DFT results

Task: estimate the HSE06 result for a native N interstitial (N_i) in orthorhombic N2SiZn (#33) (remark: further charges may be stable).
Answer: zero phonon line (electron capture at charge +1) 2.79 eV, relaxation energy (electron capture at charge +1) 0.89 eV, emission peak if radiative (electron capture at charge +1) 1.89 eV and emission width at 300 K (electron capture at charge +1) 0.67 eV